First-principles data

| compound | symmetry | functional | formation energy [eV per atom] |
|---|---|---|---|
| MgCdZn2S4 | R3m | MACE-MPA-0 (machine-learned potential) | -0.90 |
| InGaYN3 | Cm | revPBE | -0.64 |